CH₃CCHCCH₃(a) → CH₃CCHCCH₂(a) + H(a) on Al₃Sc(111)-Al/Sc was studied in rev-vdW-DF2 (remark: this method missed its lab check), where its reaction barrier measured from the adsorbed reactant equals 0.95 eV.

Within optB88-vdW//rev-vdW-DF2, the dissociation of Al(C₂H₅)₃* into Al(C₂H₅)₂* and C₂H₅* on the Al/Ni-terminated NiAl(110) surface precovered with 22.4 Ni atoms per nm² (simulation cell of 0.94 nm² in the surface plane) (remark: the same calculation in rev-vdW-DF2 missed its lab check on clean surfaces' barriers; the surface itself rearranges; the program warned about an electronic state; the layer rearranges into a lower form than its reference; no saddle was found on the path; a reactant or product has no intact minimum; further bonds break past the saddle) is found to have an E_max of the proposed path vs. gas-phase reactant of -2.89 eV and an E_top − E_top(clean surface) for the proposed reaction path, both vs. gas phase of -1.91 eV.

Within ωB97M-V//ωB97X-D3(BJ), the gas-phase dissociation IrCp(CO)(OH2)⁻ (in loosely held pieces) → IrCp(CO)⁻ + H2O (remark: not checked against measurements) is found to have an energy change on dissociation at 0 K of 0.53 eV.

The reaction O-[C4H12NSi]* + MoCl5 → O-MoCl4* + [C4H12NSi]Cl at a full inhibitor layer of bis(dimethylamino)dimethylsilane (bound by SiMe2(NMe2)2 + H* → SiC4H12N* + C2H7N; 1.4 per nm²), less one molecule per cell, on Cu2O(100) with 5.6 bridging OH per nm² (a model of copper's native oxide) (1.43 nm² cell) was studied in r2SCAN+rVV10, where its QTAIM charge of the reacting O atom at the transition state equals -1.23 e, its QTAIM charge of the reacting Si atom at the transition state equals 2.98 e, its QTAIM charge of the reacting Mo atom at the transition state equals 1.87 e and its QTAIM charge of the reacting Cl atom at the transition state equals -0.64 e.

Within ωB97X-D3(BJ), gaseous IrS2⁻ (singlet, anion of: iridium disulfide) is found to have a central atom–ligand distance d(Ir–S) of 2.070 Å and a θ(S–Ir–S) of 158 degrees.

single Mn atom on freestanding 1H-MoSe₂ monolayer with one Se vacancy in the top Se layer (in its adsorbed configuration, reached from the upper face) was studied in r2SCAN+rVV10 (remark: this method missed its lab check), where its z − z_mid, with z_mid the mid-plane of the sheet equals 1.85 Å.

the Cu(C₆H₄O₂)₂²⁻ ion in water solution (square planar, doublet, ligand bound by 4 phenolic O; ligand, in any protonation state: catecholate) was studied in B3LYP-D4/C-PCM with 12 explicit outer waters, where its mean bond length from Cu to the ligand's phenolic O equals 1.959 Å, its count of donated hydrogen bonds to outer-sphere water equals 0.00 and its no. of H-bonds accepted from outer H₂O equals 9.

The reaction Mo(MeCp)(CO)2(NO) → O* + C8H7MoNO2* (Mo(MeCp)(CO)2(NO) = dicarbonyl(methylcyclopentadienyl)(nitrosyl)molybdenum) at a full inhibitor layer of butanethiol (bound by BuSH → C4H9S* + ½ H2; 5.9 per nm²) on bare Mo(110) (1.54 nm² cell) was studied in optB88-vdW//r2SCAN+rVV10 (remark: not checked against measurements; the top may be a constrained point on the way into the layer), where its ΔE‡ relative to the separated reactants equals 3.53 eV and its ΔETS, inhibited minus uninhibited surface, each at its best site equals 9.51 eV.

The band of the Al-O stretch of OH bonded to Al (mixed with the motion of the slab's own bonds; 7 modes per cell) on hydroxylated (0001) face of α-Al₂O₃ with 5.1 singly coordinated and 5.1 multiply coordinated OH groups per nm² (lateral cell size 1.4 nm²) was studied in rev-vdW-DF2 (remark: not checked against measurements), where its IR intensity per cell from the dynamic dipole normal to the surface equals 260 km/mol.

zinc-blende-type AlN alloyed with Zn and Zr at cation fractions of 4.17% and 4.17%, respectively (stress-free, Al₄₄Zn₂Zr₂N₄₈ SQS supercell, one configuration) was studied in r2SCAN+rVV10, where its Al effective coordination number equals 4.0, its mean bond length at Al sites equals 1.893 Å, its Zr effective coordination number equals 4.0, its mean bond length at Zr sites equals 2.046 Å, its Zn effective coordination number equals 3.9 and its mean bond length at Zn sites equals 2.021 Å.

the reactant complex of the gas-phase ligand exchange WOCl4 + SiH3N(CH3)2 → WO(N(CH3)2)Cl3 + SiH3Cl (singlet) was studied in ωB97X-D3(BJ), where its entropy minus the summed entropies of the isolated reactants, all at 1 bar and 298 K equals -196.3 J/(mol K) and its overall charge on the first reactant's atoms by Hirshfeld (stockholder) partitioning equals -0.06 e.

the first transition state in the aqueous cleavage of the Si-O bond of Si(OSiH3)2F-OSiH3 (a cluster model of SiO2) by HF with H3PO4 (3 further explicit waters, etchant at 1 mol/L, its parts already together, associative path; at this point: Si-F forms and H transfer) was studied in B3LYP-D4/C-PCM, where its Si–O(leaving group) distance equals 1.615 Å, its magnitude of the imaginary wavenumber equals 143 1/cm, its length of the partially formed Si-F bond equals 2.268 Å and its attack angle relative to the bond to the leaving group equals 80 degrees.

A Zn atom (bonded to 5 O at 1.93 to 2.21 Å) in amorphous In-Ga-Zn-O (In:Ga:Zn = 2:1:1) (quenched, defect-free, sample ID 5) was studied in HSE06 on r2SCAN geometries (remark: such values missed their lab check; a learned potential made the glass), where its ⁶⁷Zn quadrupole coupling C_Q (eQV_zz/h) equals -26.9 MHz.

a single Cl-for-O substitution in amorphous-phase InGaZnO₄ (O site, original bond lengths 1.96 Å (Zn), 2.03 Å (In), 2.08 Å (In)) was studied in r2SCAN meta-GGA (remark: a learned potential made the glass; not checked against measurements; one site in one model; the ion has left its site, so it's more like an interstitial near a neutral vacancy), where its transition level ε(+/-) measured down from the CBM equals -0.29 eV.

Ru substituting for one Al atom in the top layer of Al/Co-terminated CoAl(110) was studied in r2SCAN+rVV10 on rescaled rev-vdW-DF2 geometries (remark: the same calculation in rev-vdW-DF2 missed its lab check on pure metals; the slab may have a lower magnetic state; magnetic, but relaxed without spin), where its ΔE_sub (Ru from Ru(s), Al to Al(s)) equals 2.31 eV.

Within r2SCAN+rVV10, polar orthorhombic (Pca21) HfO2 with Si on 6.25% of the cation sites and Ce on 6.25% of the cation sites (stress-free, one quasi-random Hf28Si2Ce2O64 cell) is found to have a mean net Bader charge of Si of 3.28 e, a mean net Bader charge of Hf of 2.73 e, a mean net Bader charge of Ce of 2.42 e and a mean net Bader charge of O of -1.37 e.

Within transition-state theory on rev-vdW-DF2//r2SCAN+rVV10, the reaction [C6H6N]* + HfCp2Cl2 → Cl* + [C6H6N]Hf(C5H5)2Cl* (HfCp2Cl2 = dichlorobis(cyclopentadienyl)hafnium) at a full inhibitor layer of aniline (bound by aniline → C6H6N* + ½ H2; 1.9 per nm²) on bare Ru(0001) surface (1.57 nm² periodic slab, gas held at 10 Pa) (remark: not checked against measurements; the product can fall back, so it assumes a further step that takes 1 s; with estimated vibrations) is found to have a log₁₀ of the net reaction rate per surface site (s⁻¹) at 150 °C, side reactions ignored of -0.2, a log₁₀ of the net reaction rate per surface site (s⁻¹) at 250 °C, side reactions ignored of -2.9 and a log₁₀ of the net reaction rate per surface site (s⁻¹) at 350 °C, side reactions ignored of -4.8.

Within HSE06 hybrid DFT, an O vacancy near the interface of orthorhombic Hf₀.₅Zr₀.₅O₂(100) on amorphous SiO₂ (1.8 Å into the orthorhombic Hf0.5Zr0.5O2 from interface 1, total charge 0, reaction: the O vacancy + H2 → 2 H on its cations) (remark: one path at one site in one model; an end point may not be fully relaxed; the path dips below its end; not checked against measurements) is found to have an energy of reaction (final minus initial state) of -1.10 eV.

Within transition-state theory on r2SCAN+rVV10, the reaction Si-CH3 + H2 → Si-H + CH4 of one molecule with one Si-CH3 bond in amorphous Si₃₆N₂₂C₂₈H₅₄ (SiCN:H, [H] = 39 at.%) (attack at Si in 4-fold C coordination, breaking a typical 1.88 Å bond to C, which has 3 H and 1 Si nearest neighbors and bond angles of 107°, 113° and 115° with that bond) (remark: not checked against measurements; the glass is a bond-switching model; other bonds change too; no tunnelling or back reaction) is found to have a common logarithm of the preexponential factor A in s⁻¹ (T = 25 °C, zero-point contribution included) of 9.3, a lg k at 400 °C (rate constant k in s⁻¹, reactant molecule already beside the bond) of -13.4, a base-10 logarithm of the per-bond reaction rate in s⁻¹ under equilibrium with the gas phase (p = 1 bar, T = 400 °C) of -15.6, a common logarithm of the preexponential factor A in s⁻¹ (T = 400 °C, zero-point contribution included) of 9.3, a lg k at 900 °C (rate constant k in s⁻¹, reactant molecule already beside the bond) of -3.9 and a base-10 logarithm of the per-bond reaction rate in s⁻¹ under equilibrium with the gas phase (p = 1 bar, T = 900 °C) of -6.0.

Within ωB97X-D3(BJ), the gas-phase insertion GeCl4 + SiF2 → GeCl3SiClF2 is found to have an entropy change from separated reactants to the transition state on the singlet potential energy surface at 298 K and 1 bar of -155.5 J/(mol K) and a vibrational zero-point component of Δ‡H on the singlet PES referenced to the separated reactants of 3.3 kJ mol⁻¹.

an isolated neutral Ni–Tl atom pair (state: lowest found, energy reference: free atoms) was studied in scalar-relativistic MP2 (remark: not checked against measurements; lacks spin-orbit coupling, which matters here; far from CCSD(T), as second order isn't enough), where its E_int at R = 1.6 Å equals 9.131 eV, its E_int at R = 1.8 Å equals 1.098 eV and its E_int at R = 2 Å equals -1.986 eV.

electron-impact ion-pair formation from gas-phase IrOCl₃ giving IrCl₃⁺ and O⁻ was studied in PBE0-D3(BJ)//ωB97X-D3(BJ) (remark: not checked against measurements; a ground state's spin is unsure), where its thermochemical threshold at 0 K equals 11.78 eV.

Within RPBE, AuCu3-type LuGa₃ (remark: not checked against measurements) is found to have a total Fermi surface area, summed over both spins of 32.3 Å⁻², an average Fermi velocity of 9.80 ×10⁵ m/s and a density of states at the Fermi level of 0.454 states/(eV atom).

Within DFT (PBEsol), wurtzite GaN with Sc on 41.7% of the cation sites ((0001) film at -3% biaxial strain, one quasi-random Ga28Sc20N48 cell) (remark: not checked against measurements) is found to have a k_t² of 2.4 %.